Computed values

formula	symmetry	system	functional	remark	theoretical energy gap [eV]
orthorhombic MgCd2S3	Cmc21	-	WC	-	1.9
monoclinic Sr2ZrSnO6	P21/c	(010) surface, t_film = 8.7 Å	HSE06	-	4.1
HgGeSb2	I-42d	(110) surface, 4.5 Å film	HSE06	-	0.8
orthorhombic Mg2ZnO3	Ama2	-	HISS	-	4.5
monoclinic CsRb3Cd2Pb2	Pm	-	HSE06	-	0.4
orthorhombic Ca2GeS4	Fddd	-	HSE06	-	3.2
Pd4Au5	I4/mmm	(100) surface, 12.8 Å film	HSE03	-	0.0
monoclinic Zr2Ir3In2	Cm	-	r2SCAN	-	0.0
tetragonal YPd5Al2	I4/mmm	(100) surface, t_film = 10.2 Å	r2SCAN	-	0.0
BaSrO2	P-6m2	-	HSE06	-	4.1
LuF3	Pm-3m	-	HSE06@PBE	-	9.2
TiV2C2	R-3m	(11-20) surface, 5.9 Å film	PBEsol	-	0.0
rhombohedral YSc3Ni4	R-3m	(10-10) surface, t_film = 3.8 Å	GAM	-	0.0
Pd2In3	-	slab model of the (100) surface, ~11 Å thick, outermost In replaced by Sn	r2SCAN	-	0.0
orthorhombic Zr3CP	Cmcm	(100) surface, t_film = 3.4 Å	BLYP	-	0.0
CoPd2	I4/mmm	(001) surface, 16.6 Å film	PBEsol	-	0.0
rhombohedral Ta6V7	R-3m	(10-11) surface, t_film = 4.3 Å	r2SCAN+SOC	-	0.0
cubic Zr4RuOs3Fe4Sn4	P-43m	-	HISS	-	1.8
monoclinic HfSTe	P2/m	free-standing 2D crystal, 2-layer stack	BEEF-vdW	-	0.0
SiTe2	P21/c	-	PBEsol	-	0.9
trigonal Ga3BN2P2	P3m1	-	PBEsol	-	0.0
BaCaZnAs2	Cmc21	(110) surface, 4.2 Å film	HSEsol	-	1.8
VCoPtPd	I-4m2	(100) surface, 7.5 Å film	PBEsol	doubtful	0.0
monoclinic Co2PtNi8	C2/m	-	HSE06	-	0.0
orthorhombic ScIrGa	Pnma	-	r2SCAN	-	0.0
trigonal Mg2Sc3Pd4	P-3m1	(0001) surface, t_film = 8.7 Å	HSE06	-	0.0
rhombohedral NbV3Te8	R-3m	-	LDA	-	0.0
tetragonal KAuSe2	P4/mbm	-	PBEsol+D3	-	0.9
tetragonal Y2Si2O7	P43212	-	DD-RSH-CAM	-	9.0
rhombohedral MgHfO3	R-3	-	SCAN	-	5.6
Hf4GeC2Bi	P-6m2	-	HSE06	-	0.0
tetragonal CrRu5Si4	P4/mmm	-	HSE06	not the ground state	0.0